Simulation summary

crystal, case, method, remark, ⁶⁷Zn quadrupole coupling C_Q (eQV_zz/h) [MHz], asymmetry parameter η of the electric field gradient tensor
amorphous oxide of Ga and Zn in the atomic ratio 1:1, "Zn atom (bonded to 4 O; 3.19 Å from the defect) at interstitial H (charge -1; as H on metal; nearest metals Zn at 1.6 Å, Zn at 2.0 Å, Zn at 3.2 Å, Ga at 3.2 Å and Zn at 3.5 Å)", r²SCAN, "such values missed their lab check; a learned potential made the glass; usually not the lowest form at this charge; the sign means little, as η is near 1", 16.4, 0.97